DFT results

ordered CsI0.25Br0.75 (Cmmm) was studied in r2SCAN+rVV10, where its E_form equals -1.9 eV/atom. Within r2SCAN+rVV10, CsBa2YBr8 (P2/m) is found to have an E_form of -2.3 eV/atom.